First-principles data

| crystal | symmetry | case | theory | remark | result |
|---|---|---|---|---|---|
| Hf1 O4 Zr1 | Pc | C-Sr pair (C_O–Sr_Hf), polar orthorhombic phase, Hf and Zr in alternate (001) planes, charge -2, on the O site with 2 Hf at 2.12 to 2.24 Å and 2 Zr at 2.15 to 2.26 Å | r²SCAN | such values missed their lab check | initial-state O 1s binding-energy shift from the perfect crystal (one atom 2.4 Å from the defect's centre, the lower in value of 2 sorts there) -0.68 eV; initial-state O 1s binding-energy shift from the perfect crystal (one atom 2.4 Å from the defect's centre, the higher in value of 2 sorts there) -0.45 eV; initial-state O 1s binding-energy shift from the perfect crystal (one atom 2.7 Å from the defect's centre) -0.64 eV; initial-state O 1s binding-energy shift from the perfect crystal (one atom 2.8 Å from the defect's centre, the lower in value of 2 sorts there) -0.11 eV; initial-state O 1s binding-energy shift from the perfect crystal (one atom 2.8 Å from the defect's centre, the higher in value of 2 sorts there) 1.26 eV; initial-state O 1s binding-energy shift from the perfect crystal (one atom 3.0 Å from the defect's centre) -0.72 eV |
| monoclinic HfO₂ | P2₁/c | Al-In pair (Al_Hf–In_Hf), charge -2 | r²SCAN | such values missed their lab check | initial-state O 1s binding-energy shift from the perfect crystal (one atom 0.8 Å from the defect's centre) -0.94 eV; initial-state O 1s binding-energy shift from the perfect crystal (one atom 2.2 Å from the defect's centre) -0.57 eV; initial-state O 1s binding-energy shift from the perfect crystal (one atom 2.3 Å from the defect's centre) -0.62 eV; initial-state O 1s binding-energy shift from the perfect crystal (one atom 2.4 Å from the defect's centre) -0.35 eV; initial-state O 1s binding-energy shift from the perfect crystal (one atom 3.0 Å from the defect's centre, the lower in value of 2 sorts there) -0.54 eV; initial-state O 1s binding-energy shift from the perfect crystal (one atom 3.0 Å from the defect's centre, the higher in value of 2 sorts there) -0.40 eV |
| alpha-Al2O3 | R-3c | Hf on Al's site next to interstitial O, charge +1 | r²SCAN | such values missed their lab check | initial-state O 1s binding-energy shift from the perfect crystal (one atom 2.8 Å from the defect's centre) 0.57 eV; initial-state O 1s binding-energy shift from the perfect crystal (one atom 3.0 Å from the defect's centre) 0.65 eV; initial-state O 1s binding-energy shift from the perfect crystal (one atom 3.1 Å from the defect's centre) 0.50 eV; initial-state O 1s binding-energy shift from the perfect crystal (one atom 3.3 Å from the defect's centre) 0.22 eV; initial-state O 1s binding-energy shift from the perfect crystal (one atom 3.4 Å from the defect's centre) 0.44 eV; initial-state O 1s binding-energy shift from the perfect crystal (one atom 3.7 Å from the defect's centre) 0.60 eV |
| C-type Y₂O₃ | - | Ge-vacancy pair (Ge_Y–V_O), charge +1, on the Y site with 6 O at 2.25 to 2.33 Å | r²SCAN | such values missed their lab check | initial-state O 1s binding-energy shift from the perfect crystal (one atom 2.5 Å from the defect's centre) 0.73 eV; initial-state O 1s binding-energy shift from the perfect crystal (one atom 2.6 Å from the defect's centre) 0.75 eV; initial-state O 1s binding-energy shift from the perfect crystal (mean over 2 atoms 2.8 Å from the defect's centre, the lower in value of 2 sorts there) -0.17 eV; initial-state O 1s binding-energy shift from the perfect crystal (one atom 2.8 Å from the defect's centre, the higher in value of 2 sorts there) 0.75 eV; initial-state O 1s binding-energy shift from the perfect crystal (one atom 3.3 Å from the defect's centre) 0.41 eV; initial-state O 1s binding-energy shift from the perfect crystal (mean over 2 atoms 3.4 Å from the defect's centre) 0.52 eV |